Calculated properties

formula, space group, case, functional, work function [eV]
monoclinic Ti₁₀O₁₉, "C2/m, no. 12", (110) face, DFT (PBEsol), 4.42
tetragonal Ca₄LaPd₃, "I4/mcm, no. 140", (001) face, r2SCAN meta-GGA, 3.01
hexagonal MgZrRh₂, "P6₃/mmc, no. 194", (10-11) face, r2SCAN meta-GGA, 3.44
BaPt5, P6/mmm, (30-31) surface, r2SCAN meta-GGA, 4.19
orthorhombic CaTa₂O₄, "Pmm2, no. 25", (010) face, r2SCAN meta-GGA, 2.50
tetragonal Ti₂TaO₆, "P4₂/mnm, no. 136", (110) face, r2SCAN meta-GGA, 4.53
monoclinic Mg₃Pt₃Au₂B, "C2/m, no. 12", (10-1) face, r2SCAN meta-GGA, 4.40
hP16-tungsten triboride, "P6₃/mmc, no. 194", (10-11) face, r2SCAN meta-GGA, 5.70
trigonal Ni₂Ga₃, "P-3m1, no. 164", "(02-21) face, nonmagnetic calculation", r2SCAN meta-GGA, 4.36
orthorhombic Mn₂Co₃Ge, "Cmmm, no. 65", (132) face, r2SCAN meta-GGA, 4.39
orthorhombic Y₃Cu₂Al₉, "Immm, no. 71", (031) face, r2SCAN meta-GGA, 3.73
orthorhombic CrCoB, "Pnma, no. 62", (210) face, r2SCAN meta-GGA, 4.82
tetragonal Ta₃Au₂, "I4/mmm, no. 139", (110) face, r2SCAN+rVV10, 4.96
cubic NaTi₄S₈, "F-43m, no. 216", (210) face, r2SCAN meta-GGA, 5.46
trigonal TiNi₃Cu, "P-3m1, no. 164", "(0001) face, nonmagnetic calculation", r2SCAN meta-GGA, 4.72
tetragonal TiV₂Tc₂, "I4/mmm, no. 139", (100) face, r2SCAN meta-GGA, 3.96